| Crystal | Symmetry | Case | Theory | Maximum phonon energy [meV] |
|---|---|---|---|---|
| TaGe2 | P6222 | - | PBEsol+SOC | 33 |
| YAgSn | No. 186 | - | DFT-r2SCAN | 22 |
| TbAgSn | No. 186 | - | DFT-r2SCAN | 21 |
| ZrTaN | P4/nmm | - | DFT-r2SCAN | 72 |
| Pd3In7 | Im-3m | - | DFT-r2SCAN | 25 |
| CsCl-type YIn | - | - | DFT-r2SCAN | 23 |
| BaSrSi2 | No. 38 | - | DFT-r2SCAN | 42 |
| CuAu-ordered Ga2AsP | No. 115 | conduction electrons | PBEsol on HSE06 bands | 45 |
| Nb5N6 | No. 193 | - | DFT-r2SCAN | 84 |
| CaPdAl | No. 57 | - | DFT-r2SCAN | 44 |
| Ho2NiSn6 | No. 65 | - | DFT-r2SCAN | 25 |
| Ca2Zn3Ga | No. 8 | - | DFT-r2SCAN | 27 |
| VWMo6 | No. 123 | - | PBEsol+SOC | 36 |
| LaNiC2 | Amm2 | - | DFT-r2SCAN | 170 |
| Ti2Si | No. 140 | - | DFT-r2SCAN | 56 |
| Rh7Zn5B3 | Pmma | - | DFT-PBEsol | 83 |